DFT results

rhombohedral Au3SbS3(11-20) (space group R3c) | r²SCAN+rVV10 | E_surf 0.58 J m⁻²
orthorhombic CdAl2GeN4 (space group Pmn2_1), temperature: 300 | Boltzmann equation in r²SCAN+rVV10 | mean phonon thermal conductivity κph at room temperature calculated using r2SCAN with van der Waals corrections 52.8 W m⁻¹ K⁻¹ | worst-direction phonon thermal conductivity kph at room temperature (Boltzmann transport, r2SCAN) 46.12 W m⁻¹ K⁻¹ | max/min LTC anisotropy at room temperature (DFT-r2SCAN + BTE) 1.25 | mean relative spectral width of the phonon modes at room temperature from Boltzmann transport theory at the r²SCAN level 0.42 % | Wigner coherence term as a fraction of the total lattice thermal conductivity at room temperature (r2SCAN, Boltzmann transport) 0.26 %
tetragonal LiPtCrO4 (space group P4_122) | r²SCAN+U | shear elastic modulus 61 GPa | Young's modulus (Y) 159 GPa
monoclinic Sn3TeSe2 (space group P2_1/c) | r²SCAN+rVV10 | incompressibility 28 GPa
cubic MgAgP(111) (space group F-43m) | r²SCAN (remark: may be polar) | E_surf 0.69 J m⁻²
trigonal carborundum (space group P3m1), carriers: holes, per-atom: 0.05 | r²SCAN | r2SCAN superconducting transition temperature at a doping of 0.05 holes per atom 0.2 K | r2SCAN superconducting transition temperature from anisotropic theory with 0.05 holes per atom 0.3 K | e-ph coupling parameter for 0.05 doped holes per atom using the r²SCAN functional 0.30 | r2SCAN logarithmically averaged phonon energy ħω_log at a doping of 0.05 holes per atom 62.1 meV [expt.: SiC (phase not stated): superconducting temperature = 1.5 K (Al-doped)]
wurtzite MgS (space group P63mc) | r²SCAN | high-frequency dielectric constant ε∞ 3.76 [expt.: MgS (rock-salt, Fm-3m): electronic permittivity = 5.11]
orthorhombic SnGeSeS (space group Pmc2_1), temperature: 300 | Boltzmann equation in r²SCAN+rVV10 | isotropic average of the lattice thermal conductivity tensor at room temperature (Boltzmann transport, r2SCAN meta-GGA) 2.17 W m⁻¹ K⁻¹ | worst-direction phonon thermal conductivity kph at room temperature (Boltzmann transport, r2SCAN) 1.12 W m⁻¹ K⁻¹ | max/min LTC anisotropy at room temperature (DFT-r2SCAN + BTE) 3.57 | mean relative spectral width of the phonon modes at room temperature from Boltzmann transport theory at the r²SCAN level 2.11 % | Wigner coherence term as a fraction of the total lattice thermal conductivity at room temperature (r2SCAN, Boltzmann transport) 2.91 %
tetragonal Ag2GaBTe4(102) (space group I-4) | r²SCAN | E_surf 0.29 J m⁻²
cubic WMo3 (space group Fm-3m) | r²SCAN | mass density 12.47 g/cm³ | formation energy with respect to competing phases 1 meV/atom | cohesive energy Ec 6.21 eV atom⁻¹ | Fermi-level density of states 0.53 per eV per atom
RbNaMgBr2Cl2 (space group Pmc21), temperature: 300 | Boltzmann equation in r²SCAN | avg. lattice thermal conductivity (LTC) at room temperature with the r2SCAN meta-GGA 0.69 W m⁻¹ K⁻¹ | worst-direction phonon thermal conductivity kph at room temperature (Boltzmann transport, r2SCAN) 0.53 W m⁻¹ K⁻¹ | max/min LTC anisotropy at room temperature (DFT-r2SCAN + BTE) 1.88 | mean relative spectral width of the phonon modes at room temperature from Boltzmann transport theory at the r²SCAN level 6.85 % | Wigner coherence term as a fraction of the total lattice thermal conductivity at room temperature (r2SCAN, Boltzmann transport) 34.05 %
monoclinic Ba2LaAuO6 (space group C2/m), element: Au | r²SCAN, harmonic | r2SCAN wavenumber of the lowest Γ-point optical phonon (negative when imaginary) 33 cm⁻¹ | r2SCAN wavenumber of the highest optical mode at Γ excluding the non-analytical term 687 cm⁻¹ | softest cell-doubling zone-boundary phonon in r2SCAN (imaginary frequencies given as negative) 42 cm⁻¹ | wavenumber of the largest imaginary mode at the r²SCAN level (written as negative, 0 if absent) 0 cm⁻¹ | max. phonon freq. (r2SCAN) 720 cm⁻¹ | r2SCAN phonon frequency averaged over all modes 276 cm⁻¹